DFT results

When MoSnS3Se (P3m1, no. 156) is calculated with TPSS (remark: doubtful: it includes the strain energy of another functional's geometry), the formation energy per atom is -0.35 eV/atom. We ran PET-MAD-S 1.6 (machine-learned potential) on TiTaNbN3 (Pmm2, no. 25) and found that its incompressibility is 271 GPa. When Ti2Mo2SeTe7 (P3m1, no. 156) (cell parameters taken from W2Mo2SeTe7) is calculated with rev-vdW-DF2, the mean nearest-neighbour distance is 2.707 Å and the average distance from the Ti site to its 6 nearest neighbors is 2.710 Å. We ran DFT (LDA) on Cd3Ga2Ge3C2 (P-6m2, no. 187) (under 3 GPa pressure) and found that its average DOS within approximately ±0.2 eV of the Fermi level is 0.428 states/eV per atom. When a 2D sheet of MoS2 (biaxial in-plane strain ε = +1.2%) is calculated with PET-OMat-S (machine-learned potential), the strain energy is 4.044 meV atom⁻¹ and the mean normal membrane stress (tension positive) is 1.806 N/m. When Mg2CdZnO4 (P4/mmm, no. 123) (+1% uniaxial strain parallel to [110]) is calculated with HSE06@PBE, the calculated Eg (direct) is 3.502 eV. When HfTiO4 (I-4m2) is calculated with DFT (PBEsol) (remark: doubtful), the electron effective mass m* is 0.75 m_e. When SiC (P-6m2, no. 187) (P-6m2 before relaxation) is calculated with LAK (remark: doubtful: it includes the strain energy of another functional's geometry), the formation energy per atom is 0.18 eV/atom. As measured, SiC (phase not stated) has a formation enthalpy of -65.3 kJ/mol (298 K).